C (space group Fd-3m), Cd on C's site / r²SCAN / Bader charge of the Cd atom (defect charge +2) 0.99 e / Bader charge of the Cd atom (defect charge +1) 0.95 e / Bader charge of the Cd atom (defect charge 0) 0.89 e / Bader charge of the Cd atom (defect charge -1) 0.84 e / Bader charge of the Cd atom (defect charge -2) 0.78 e